Computed values

CdAl2SiSb4 (space group I-42m) by r2SCAN with spin-orbit coupling => valley splitting of the valence edge in r2SCAN 0.000 meV